Simulation summary

UNiSn2 in P4/nmm by PBEsol (remark: not the ground state; without LO-TO splitting) -> highest Γ-point phonon frequency 186 cm-1
ReAgF6 in R-3 by PBEsol -> net magnetization 0.25 μB per atom